Q: What does the Bethe-Salpeter equation (on r2SCAN's bands, from G0W0's gap) give for pseudowollastonite-type strontium metagermanate in No. 15 (gap: G0W0)?
A: The calculated optical gap (first bright exciton, based on the G₀W₀ band gap) is 5.86 eV.

Task: estimate the r2SCAN+rVV10 result for the (001) surface of Bi5S7 in C2/m.
Answer: surface energy 0.33 J/m2